[r2SCAN meta-GGA] an O vacancy near the interface of amorphous ZrO2 on amorphous Al2O3, 0.1 Å into the amorphous Al2O3 from interface 1 (remark: one site in one model; a metastable level in HSE06; the glass itself may hold the carrier; a nearby site is lower; a lower state of another sort isn't counted; the same calculation in HSE06 missed its lab check): (0/-1) charge transition level above the VBM of amorphous ZrO2 = 3.66 eV
[TASK] an O vacancy near the interface of amorphous ZrO2 on amorphous SiO2, 0.3 Å into the amorphous ZrO2 from interface 1 (remark: one site in one model; a lower structure may be missing; the same calculation in HSE06 missed its lab check): (+2/0) charge transition level above the VBM of amorphous ZrO2 = 3.03 eV